Computed values

When MgZn4O5 [R3m] is calculated with PBE, the cell parameter a is 3.267 Å, the unit-cell edge length c is 39.90 Å, the calculated density is 4.941 g/cm3 and the average nearest-neighbour interatomic distance is 1.996 Å.